Calculated properties

InGaS2, atomically thin sheet, +3% in-plane uniaxial strain perpendicular to the shortest lattice vector, other dimensions fixed by PBEsol (remark: doubtful) => electron affinity 4.49 eV